{"compound": "bare Co(0001) slab", "system": "surface Co atom (bonded to 9 Co, and to C of the adsorbate; 0.1 Å above the adsorbate-free surface's top heavy atom; one of 2 alike) beside reacted AlEt3 (split into C4H10Al (on Co) and C2H5 (on Co)), adsorbed at a surface density of 1.19 × 10¹⁴ per cm²", "method": "r²SCAN ΔSCF on r²SCAN+rVV10 geometries", "remark": "its lab check passed, but had no case like this; other products may be lower; about the mean of a spin-split line", "ΔEB(Co 2p3/2) relative to the substrate line [eV]": -0.03, "Co 2p3/2 XPS shift due to initial-state effects, measured from the substrate's own peak [eV]": -0.07, "relaxation contribution to the Co 2p3/2 chemical shift with respect to the substrate peak [eV]": 0.04}
{"compound": "Si-terminated bare CoSi2(111) surface (outermost trilayer Si-Co-Si)", "system": "surface Co atom (bonded to 7 Si, and to I of the adsorbate; 0.4 Å below the adsorbate-free surface's top heavy atom) beside intact adsorbed HI, adsorbed at a surface density of 0.91 × 10¹⁴ per cm²", "method": "RPBE ΔSCF on r²SCAN+rVV10 geometries", "remark": "its lab check passed, but had no case like this; at best metastable, as a reacted form is lower", "ΔEB(Co 2p3/2) relative to the substrate line [eV]": -0.31}